Formula; System; Functional; Remark; Result
polar orthorhombic (Pca21) ZrO2 with Lu on 6.25% of the cation sites and compensating vacancies on 1.56% of the O sites; biaxially strained (+2%) (001) film, single Zr30Lu2O63 SQS, coherent polarization reversal by exchange of the polar and nonpolar spacer layers; HSE06 on r2SCAN+rVV10 geometries; -; calculated band gap (at the transition state) 5.0 eV
Ruddlesden-Popper Ca4Zr3O10; (001) film at +2% biaxial strain, space group Pc; LDA; "not checked against measurements; the Ruddlesden-Popper cell can't hold tilts that may lower it"; calculated band gap 3.9 eV
a (111) superlattice of perovskite SrZrO3 and BaZrO3; 1 and 1 cation planes in turn, stress-free, space group Pmn21; DD-PBE0 on r2SCAN+rVV10 geometries; not checked against measurements; calculated band gap 5.5 eV
6-layer MoS2 in AbA CaC BcB CaC AbA BcB stacking; atomic planes listed from the bottom, A/B/C for anions and a/b/c for cations; LDA; not checked against measurements; calculated band gap 0.7 eV
polar orthorhombic (Pca21) HfO2 with La on 6.25% of the cation sites and compensating vacancies on 1.56% of the O sites; Hf30La2O63 SQS supercell, one configuration, matched to the polar phase's (001) plane at +1% biaxial strain, own lowest-energy orientation; r2SCAN+rVV10; not checked against measurements; calculated band gap (counting any defect levels) 4.0 eV
bilayer of ZrSSe (Se-Zr-S from the bottom) on PtSe2 in AbC BaC stacking; stacking listed bottom to top, anions in uppercase, layers strained to a common in-plane lattice constant; rev-vdW-DF2 with spin-orbit coupling; not checked against measurements; calculated band gap 0.3 eV
BaZrO3 (perovskite, 8 f.u. cell, 4 Hf in place of Zr); one quasirandom arrangement, vanishing stress tensor, sp. gr. P42/mmc; DD-PBE0 on r2SCAN+rVV10 geometries; not checked against measurements; calculated band gap 5.3 eV
Pca2₁ Hf0.5Zr0.5O2 with 6.25% Sc on cation sites and 3.12% Cl on anion sites; σ = 0, single SQS configuration, Hf15Zr15Sc2O62Cl2; HSE06 on r2SCAN+rVV10 geometries; not checked against measurements; calculated band gap (counting any defect levels) 5.5 eV
wurtzite-structure ZnO with 4.17% of its cation sites occupied by Mn; σ = 0, single SQS configuration, Zn46Mn2O48; PBEsol; the same calculation in HSE06 missed its lab check; calculated band gap (counting any defect levels) 0.0 eV
bilayer of GaSe-type GaInTe2 (Te-Ga-In-Te from the bottom) in AbbA CaaC stacking; atomic planes listed from the bottom, A/B/C for anions and a/b/c for cations; r2SCAN+rVV10; not checked against measurements; calculated band gap 1.2 eV
HfO2 (Pca2₁) doped with Ti at 6.25% of the cation sublattice; biaxially strained (+2%) (001) film, single Hf30Ti2O64 SQS, coherent polarization reversal by exchange of the polar and nonpolar spacer layers; HSE06 on r2SCAN+rVV10 geometries; -; calculated band gap (at the transition state) 4.8 eV
tetragonal (P42/nmc) phase of Hf0.75Zr0.25O2 doped with Ga on 6.25% of cation sites, with 1.56% of the O sites vacant for charge compensation; σ = 0, single SQS configuration, Hf23Zr7Ga2O63; HSE06 on r2SCAN+rVV10 geometries; "not checked against measurements; the tetragonal cell is distorted, and is tetragonal only on average"; calculated band gap (counting any defect levels) 5.8 eV